[B3LYP-D4/C-PCM] intermediate in the aqueous cleavage of the Zn-O bond of Zn(OH)(H2O)2-OZn(OH)(H2O)2 (a cluster model of an oxide of In, Ga, Zn or Sn, such as IGZO or ITO) by HBr, 3 further explicit waters, etchant at 1 mol/L, its parts already together, a path on which the metal first binds the new group; at this point: with the bond whole and a new group other than water on the metal: Zn-O bond distance (bond to the leaving group) = 2.002 Å, Zn-Br bond length (entering group) = 2.405 Å, angle between the newly bound group and the leaving group at the reaction center = 116 deg
[B3LYP-D4/C-PCM] intermediate in the aqueous cleavage of the Zn-O bond of Zn(OH)(H2O)2-OZn(OH)(H2O)2 (a cluster model of an oxide of In, Ga, Zn or Sn, such as IGZO or ITO) by HF, 3 further explicit waters, etchant at 1 mol/L, a path on which the metal first binds the new group; at this point: with the bond whole and a new group other than water on the metal: Zn-O bond distance (bond to the leaving group) = 1.999 Å, Zn-F bond length (entering group) = 1.900 Å, angle between the newly bound group and the leaving group at the reaction center = 114 deg
[ωB97X-D3(BJ)] gaseous Zn(OSiMe3)⁻, singlet, anion of: (trimethylsiloxo)zinc: Zn–O interatomic distance = 2.029 Å
[B3LYP-D4/C-PCM] first transition state in the aqueous cleavage of the Zn-O bond of Zn(OH)(H2O)2-OSn(OH)3 (a cluster model of an oxide of In, Ga, Zn or Sn, such as IGZO or ITO) by HCl, 3 further explicit waters, etchant at 1 mol/L, its parts already together, a path on which the metal first binds the new group; at this point: Zn-Cl forms: Zn-O bond distance (bond to the leaving group) = 1.995 Å, modulus of the imaginary frequency ωi = 71 cm-1, Zn···Cl distance for the bond being formed = 3.071 Å, bond angle between the attacking and departing groups = 73 deg
[B3LYP-D4/C-PCM] the intermediate in the aqueous cleavage of the Zn-O bond of Zn(OH)(H2O)2-OIn(OH)2(H2O) (a cluster model of an oxide of In, Ga, Zn or Sn, such as IGZO or ITO) by F⁻, 3 further explicit waters, etchant at 1 mol/L, a path on which the metal first binds the new group; at this point: with the bond whole and a new group other than water on the metal: Zn-O bond distance (bond to the leaving group) = 2.001 Å, Zn-F bond length (entering group) = 1.921 Å, angle between the newly bound group and the leaving group at the reaction center = 109 deg
[B3LYP-D4/C-PCM] intermediate in the aqueous cleavage of the Zn-O bond of Zn(OH)(H2O)2-OIn(OH)2(H2O) (a cluster model of an oxide of In, Ga, Zn or Sn, such as IGZO or ITO) by HF, 3 further explicit waters, etchant at 1 mol/L, a path on which the metal first binds the new group; at this point: with the bond whole and a new group other than water on the metal: Zn-O bond distance (bond to the leaving group) = 2.001 Å, Zn-F bond length (entering group) = 1.917 Å, angle between the newly bound group and the leaving group at the reaction center = 112 deg
[B3LYP-D4/C-PCM] the second transition state in the aqueous cleavage of the Zn-O bond of Zn(OH)(H2O)2-OIn(OH)2(H2O) (a cluster model of an oxide of In, Ga, Zn or Sn, such as IGZO or ITO) by HF, 3 further explicit waters, etchant at 1 mol/L, a path on which the metal first binds the new group; at this point: Zn-O breaks: Zn-O bond distance (bond to the leaving group) = 3.019 Å, modulus of the imaginary frequency ωi = 78 cm-1
[ωB97X-D3(BJ)] gaseous Zn(acac)2, name: bis(acetylacetonato)zinc: distance between the central Zn atom and a coordinating O atom = 1.952 Å, smallest O–Zn–O valence angle = 96 deg, maximum bond angle θ(O-Zn-O) = 117 deg
[B3LYP-D4/C-PCM] second transition state in the aqueous cleavage of the Zn-O bond of Zn(OH)(H2O)2-OSn(OH)3 (a cluster model of an oxide of In, Ga, Zn or Sn, such as IGZO or ITO) by H2O2 (keeping its O-O bond), 3 further explicit waters, etchant at 1 mol/L, a path on which the metal first binds the new group; at this point: 2 Zn-O bonds break: Zn-O bond distance (bond to the leaving group) = 2.667 Å, modulus of the imaginary frequency ωi = 84 cm-1
[PBE0-D3(BJ)] gaseous Zn(dmap)2, dmap: 1-dimethylamino-2-propoxo: d(Zn-O), centre to ligand = 1.862 Å, d(Zn-N), centre to ligand = 2.176 Å, IAO charge on the central Zn = 1.45 e, atoms-in-molecules (AIM) charge of the central Zn atom = 1.24 e
[B3LYP-D4/C-PCM] second transition state in the aqueous cleavage of the Zn-O bond of Zn(OH)(H2O)2-OZn(OH)(H2O)2 (a cluster model of an oxide of In, Ga, Zn or Sn, such as IGZO or ITO) by H2SO4, 3 further explicit waters, etchant at 1 mol/L, its parts already together, a path on which the metal first binds the new group; at this point: Zn-O breaks and H transfer: Zn-O bond distance (bond to the leaving group) = 2.682 Å, modulus of the imaginary frequency ωi = 98 cm-1
[B3LYP-D4/C-PCM] the second transition state in the aqueous cleavage of the Zn-O bond of Zn(OH)(H2O)2-OGa(OH)2(H2O) (a cluster model of an oxide of In, Ga, Zn or Sn, such as IGZO or ITO) by oxalic acid, 3 further explicit waters, etchant at 1 mol/L, a path on which the metal first binds the new group; at this point: Zn-O forms: Zn-O bond distance (bond to the leaving group) = 2.018 Å, modulus of the imaginary frequency ωi = 32 cm-1, Zn···O distance for the bond being formed = 2.877 Å, bond angle between the attacking and departing groups = 73 deg